Simulation summary

- CdZn2O3 (Cmc21, No. 36), neutral oxygen vacancy (V(O)) (site 2 of 3), 24-atom cell, from the pure elements: DFT-LDA (remark: doubtful: it includes the strain energy of another functional's geometry) formation energy E_f 3.81 eV
- MnSb2Se4 (P-1, No. 2), neutral selenium vacancy (V(Se)) (site 4 of 4), 28-atom cell, from the pure elements: rVV10 (remark: not the ground state) formation energy E_f 1.69 eV
- K2WO4 (C2/m), neutral K vacancy (site 2 of 2), 28-atom cell, from the pure elements: r2SCAN+D3(BJ) (remark: doubtful: it includes the strain energy of another functional's geometry) formation energy E_f 5.92 eV
- beta-silicon nitride (P63/m, No. 176), neutral nitrogen vacancy (V(N)) (site 1 of 2), 28-atom cell, Si-rich: DFT-LDA formation energy E_f 3.74 eV
- Na2Zn2O3 (P21/c, No. 14), neutral oxygen vacancy (V(O)) (6-fold site), 28-atom cell, from the pure elements: DFT (PBEsol) formation energy E_f 3.99 eV
- tungsten mononitride (WN) (P63mc, No. 186), neutral nitrogen self-interstitial (N(i)), 36-atom cell, W-rich: DFT (PBEsol) formation energy E_f 1.00 eV
- ZrNbFe4 (F-43m, No. 216), neutral zirconium antisite on the iron site (Zr(Fe)), 24-atom cell, from the pure elements: PET-OMat-S (machine-learned potential) formation energy E_f 1.53 eV
- NbPS (Immm), neutral P vacancy, 30-atom cell, from the pure elements: PET-OMAD-S (machine-learned potential) formation energy E_f 1.55 eV
- Ge5SiN8 (R-3m, No. 166), neutral nitrogen vacancy (V(N)) (next to 4 Ge), 28-atom cell, from the pure elements: DFT (PBEsol) formation energy E_f 2.83 eV
- Ge4SSe2Te (Pm, No. 6), neutral germanium antisite on the tellurium site (Ge(Te)), 32-atom cell, from the pure elements: DFT-LDA (remark: doubtful: it includes the strain energy of another functional's geometry) formation energy E_f 1.55 eV
- ullmannite-type NiSbSe, neutral nickel antisite on the selenium site (Ni(Se)), 24-atom cell, from the pure elements: r2SCAN meta-GGA formation energy E_f 2.22 eV
- K2AgBiSb2 (P-4m2, No. 115), neutral silver vacancy (V(Ag)), 24-atom cell, from the pure elements: PW91 (remark: doubtful: it includes the strain energy of another functional's geometry) formation energy E_f 0.54 eV